DFT results

1. CuB₆AsSe (space group No. 53): r2SCAN V/N 12.1 Å3/atom
2. hafnium oxide (space group No. 29), temperature: 300: Boltzmann equation in PET-OMat, on a structure that the potential relaxed and DFT didn't mean phonon thermal conductivity κ_ph at 300 K from the Peierls-Boltzmann equation with a learned interatomic potential 8.44 W/m·K, lattice thermal conductivity along the most conductive direction at 300 K from the Boltzmann transport equation with a machine-learned potential 8.78 W/m·K, smallest principal value of the MLIP-based BTE lattice thermal conductivity tensor at 300 K 8.27 W/m·K, anisotropy factor κ_lat(max)/κ_lat(min) at T = 300 K from the BTE with MLIP force constants 1.06, MLIP-BTE average κ_lat at 300 K with no isotope scattering 8.47 W/m·K, average phonon linewidth as a percentage of frequency at 300 K from a BTE calculation with a machine learning potential (MLP) 2.02 % [measured: HfO2 (phase not stated): thermal conductivity = 1.67 W/(m K) (311 K)]
3. cerium palladium oxide (CePd₆O₈) (space group No. 200): r2SCAN bulk modulus B 173 GPa
4. silver indium sulfide (space group No. 166): HSE06 calculated E_gap 0.91 eV [measured: AgInS2 (phase not stated): band gap = 1.9 eV]
5. actinium telluride (AcTe₃) (space group No. 63), wavelength: 633, thickness: 10: r2SCAN+rVV10, for the best-conducting or the mean polarisation (remark: above a zero of ε1 at 2.78 eV that is too damped to count) lowest plasmon resonance energy (max-conductivity or avg. polarization) 14.72 eV
6. gold indium oxide (Au₃InO₆) (space group No. 166): HSE06 calculated E_gap 3.10 eV
7. TaZrAsS(101̄3) surface (space group No. 156): r2SCAN+rVV10 surface energy 2.13 J/m^2
8. half-Heusler BiNiLu: r2SCAN ρ_calc 11.47 g/cm3, crystal binding energy relative to isolated atoms 4.45 eV per atom